DFT results

1. zircon-type hafnium silicate, tungsten substituting for hafnium (W_Hf): HSE06 nearest-neighbour distance dNN of W (neighbour: O), charge +2 1.97 Å, W dopant offset from the lattice site at q = +2 0.01 Å, nearest-neighbour distance dNN of W (neighbour: O), charge +1 2.06 Å, W dopant offset from the lattice site at q = +1 0.00 Å, nearest-neighbour distance dNN of W (neighbour: O), charge 0 2.04 Å, W dopant offset from the lattice site at q = 0 0.18 Å
2. rhombohedral LAO, tungsten interstitial defect (W_i): DD-RSH-CAM nearest-neighbour distance dNN of W (neighbour: O), charge +2 1.96 Å, nearest-neighbour distance dNN of W (neighbour: O), charge +1 2.04 Å, nearest-neighbour distance dNN of W (neighbour: O), charge 0 2.06 Å, nearest-neighbour distance dNN of W (neighbour: O), charge -1 2.13 Å, nearest-neighbour distance dNN of W (neighbour: O), charge -2 2.21 Å
3. MgZnO2 (space group Pmc21), W on Zn's site, an ordered alloy: r2SCAN nearest-neighbour distance dNN of W (neighbour: O), charge +4 1.81 Å, W dopant offset from the lattice site at q = +4 0.27 Å, nearest-neighbour distance dNN of W (neighbour: O), charge +2 1.94 Å, W dopant offset from the lattice site at q = +2 0.31 Å, nearest-neighbour distance dNN of W (neighbour: O), charge +1 1.94 Å, W dopant offset from the lattice site at q = +1 0.32 Å
4. rutile germania, tungsten substituting for germanium (W_Ge): HSE06 nearest-neighbour distance dNN of W (neighbour: O), charge +2 1.89 Å, W dopant offset from the lattice site at q = +2 0.00 Å, nearest-neighbour distance dNN of W (neighbour: O), charge +1 1.93 Å, W dopant offset from the lattice site at q = +1 0.00 Å